Calculations on Sr2PtI2 in P-3m1, trigonal with rev-vdW-DF2 yield a formation enthalpy of -1.26 eV/atom. Calculations on B2 cesium bromide with an optimally tuned hybrid (PBE-based, with a spin-orbit correction) yield a calculated optimally tuned hybrid-functional separation between the lowest direct gap and the fundamental gap of 0.00 eV. Calculations on MgIn2Te2O10 in P4_2/mnm, tetragonal with HSE06+D3 yield a mean atomic volume of 11.5 Å^3/atom. Calculations on spinel magnesium thioaluminate with PBEsol yield a ρ_calc of 2.62 g/cm3. Calculations on LuScV2O8 in I-4m2 with r2SCAN yield a mean atomic volume of 12.2 Å^3/atom. With r2SCAN, we obtain for Ru: the Ru(0001) surface with 2 O and 1 H added, structure 1f3bbc an E_rel (start = 0) of -0.43 eV. When LaRh (Cmcm) is measured, the formation enthalpy is -113 kJ/mol (298 K, high temperature calorimetry). With r2SCAN, we obtain for LaRh in P63/mmc a formation enthalpy of -0.53 eV/atom. Calculations on the (01-11) surface of YCu2P2 in P-3m1 with RPBE yield a H adsorption energy (RPBE) of -0.07 eV, a CH3 adsorption energy (RPBE) of 0.67 eV and a RPBE-calculated ΔE_ads(H) − ΔE_ads(CH3) of -0.73 eV. With PBE, we obtain for Zr3AlC2 MAX phase a formation enthalpy of -0.76 eV/atom. In experiments on CrO3 (Ama2), the density is 2.82 g/cm³ (orthorhombic, X-ray). With r2SCAN+U, we obtain for chromium(VI) oxide in Ama2, orthorhombic a ρ_calc of 2.82 g/cm3 and a signed distance to the hull of all other phases (positive above) of 64 meV/atom. Calculations on fluorite-type scandium dihydride with r2SCAN+rVV10 yield a calculated band gap of 0.00 eV. Calculations on the (101) facet of CaAuPb in Pnma, orthorhombic with r2SCAN yield a surface formation energy of 0.63 J/m2. Calculations on the (100) facet of BaGa4 in I4/mmm, tetragonal with PBE yield a work function Φ of 3.51 eV. Calculations on the (120) facet of SrPdP in P2_1/c, monoclinic with r2SCAN yield a work function Φ of 3.37 eV. Calculations on the (112) facet of LaIrZnSnSi in P4/nmm, tetragonal with r2SCAN yield a work function Φ of 3.95 eV. With our DFT code (PBEsol), we obtain for AlN: AlN with 1 C added, and 1 Al and 2 N removed, in charge state +1, structure 3e9123 an E_rel (start = 0) of -2.48 eV. Calculations on BOCl in P2_1/c, monoclinic with r2SCAN+D4 yield a calculated band gap of 6.13 eV. Calculations on Cl–Si(O)(O)–Si–Br dimers at +1% strain with VASP (PBE, initial state) yield a Si 2p CLS (right atom) of 0.49 eV. Calculations on Si grown at 1200 °C and doped with B to 10^20.63 cm⁻³ with VASP (PBEsol) yield a common logarithm of the number of holes per cubic centimeter of 20.63, an acceptor energy level of 0.0263 eV, a common logarithm of the solubility per cubic centimeter of 20.22 and a dopant supersaturation of 0.194 eV. Calculations on ThUAl4 in F-43m, cubic with r2SCAN yield a magnetization M of 0.66 Bohr magnetons per atom. Calculations on the (110) facet of CaAcNi4 in F-43m, cubic (nonmagnetic calculation) with r2SCAN yield a surface formation energy of 0.90 J/m2. With our DFT code (PBEsol), we obtain for Al2O3: α-Al2O3 with 1 C and 2 Ga added, and 1 Al and 1 O removed, in charge state −1, structure 8789d1 an E_rel (start = 0) of -2.08 eV. Calculations on a neutral Cd monovacancy in CdBe3Se4 in I-42m, tetragonal (Cd-rich chemical potentials) with r2SCAN+rVV10 yield an E_f of 3.50 eV. Calculations on Zn2TeSe in P-4m2 with HSE06+D3 yield a mean atomic volume of 24.8 Å^3/atom. With HSE06, we obtain for Cs3AcAsO3(AsO4) in P3m1 a calculated band gap of 4.86 eV. Calculations on BaReOsP2 in I-4m2, tetragonal with r2SCAN yield a mean atomic volume of 20.3 Å^3/atom. Calculations on In2O3: In2O3 with 1 N and 2 Sn added, and 2 In removed, in charge state +1, structure ca15b9 with r2SCAN yield an E_rel (start = 0) of -0.27 eV. Calculations on Ti6Nb4Al3Sn3 in P-62m, hexagonal with r2SCAN yield a calculated band gap of 0.00 eV. Calculations on the (100) surface of ZnPo in F-43m with r2SCAN+rVV10 yield a surface formation energy of 0.43 J/m2. With r2SCAN+rVV10, we obtain for AcSBr in R-3m a magnetization M of 0.00 Bohr magnetons per atom. With PBE, we obtain for Pt2RhGa in P4/nmm a formation enthalpy of -0.30 eV/atom. Calculations on NaAlC in P4/nmm, tetragonal with the learned potential PET-MAD, at its own relaxed structure and not DFT's yield a volume per atom (ML potential) of 13.50 Å^3/atom, a ML-potential formation energy E_form of 0.056 eV/atom and a MLIP-predicted energy above the convex hull of competing phases of 177 meV/atom.